At the AMSET (on r2SCAN's bands) level, cubic Ag6Br8Pb (No. 225) (wavelength: 266, thickness: 1200, diameter: 40, bias: 3, gap: HSE06, bands: semilocal) shows an electron mobility (μ_e) in the PD of 39.3 cm²/Vs and a μ_p in the photodiode of 6.7 cm²/Vs. According to r2SCAN meta-GGA, tetragonal Al2CTe (No. 122) has a computed bandgap energy of 1.1 eV. According to r2SCAN meta-GGA, the (100) surface of Mg2ZnN2 (I4/mmm) has a specific surface energy of 0.9 J/m². At the r2SCAN meta-GGA level, monoclinic AgGaSSe (No. 9) shows an EPC constant λ at a p-type doping level of 0.1 holes/atom (r2SCAN) of 0.38, a r2SCAN ω_ln for hole doping of 0.1 per atom of 9.9 meV, a superconducting critical temperature T_c at a hole doping of 0.1 per atom (anisotropic theory, r2SCAN) of 0.3 K and a SC transition temperature (r2SCAN, hole-doped, 0.1 h⁺/atom) of 0.3 K. According to r2SCAN meta-GGA, monoclinic Ag7Eu2In8Zn2 (No. 12) has a maximum local moment m_max of 6.90 Bohr magnetons, a magnetic polarization J of 0.00 T, a magnitude of the spin polarisation of the Fermi-level density of states of 0.00 % and a magnetic energy difference ΔE = E_other − E_FM (lowest-energy other order) of -6 meV per magnetic atom. At the G₀W₀@r2SCAN level, CuAu-ordered AsGa2Sb (No. 115) shows a hole Fermi-surface complexity factor from one-shot GW of 0.7, a m_h* (G0W0, lightest direction) of 0.27 m_0, a hole mass m_h at the G_0W_0 level (max. over directions) of 0.38 m_0, an assured hole Fermi-surface complexity factor N_v*K* at the G₀W₀ level of 0.7 and an assured m*_DOS,h (G₀W₀) of 0.23 m_0. At the phonons at Γ and the response to a field (r2SCAN+rVV10) level, monoclinic Se3Sn4Te (No. 6) (temperature: 900, bands: hse06, carriers: electrons, doping: 19) shows a static dielectric constant ε_s (AMSET input) of 33.3 and an effective polar optical phonon energy of 19 meV. At the r2SCAN+DMFT at 600 K with no U on the anions, paramagnetic, from the conductivity under 0.5 eV level, monoclinic FN2Ti2 (No. 12) shows a DMFT plasma energy from the partial conductivity sum rule with a cutoff of 0.5 eV of 3.41 eV. According to r2SCAN meta-GGA, orthorhombic HfO4Sr2 (No. 61) has a cell volume per atom of 15 Å³/atom. At the r2SCAN meta-GGA level, LaPt2B (P6222) shows a magnetic moment of 0.0 μB per atom. According to r2SCAN meta-GGA, monoclinic C3Ti4 (No. 12) has a signed spin polarisation of the current (majority +, minority −) of 0.00 %, a min. plasma freq. over all directions of 2.42 eV, a plasma frequency maximized over polarization directions of 4.38 eV, a resistivity–MFP product of 15.9 10⁻¹⁶ Ω m², a product of bulk resistivity and mean free path along the most favourable axis of 10.9 10⁻¹⁶ Ω m² and a resistivity scaling figure of merit ρ_0 × λ (worst axis) of 29.8 10⁻¹⁶ Ω m². At the r2SCAN meta-GGA level, TcAlGe (P4/mmm) shows a magnetic moment of 0.0 μB per atom.